Simulation summary

trigonal Ca2MgAg3 intermetallic (space group #164), (10-10) slab, 4.3 Å film / r2SCAN / density of states within about 0.2 eV of the Fermi level 0.439 states/eV per atom
antiperovskite rubidium auride oxide, chlorine substituting for oxygen, 1 in 7 / PBEsol / substitution energy -1.08 eV